Computed values

According to r2SCAN, a Mg$_\text{Ag}$ center in In$_{4}$CuAg (I422, #97) (with 25% magnesium) has a mean distance between the dopant and its 10 nearest neighbours of 2.900 angstrom and a relative variation of the volume per atom of 0.926 %.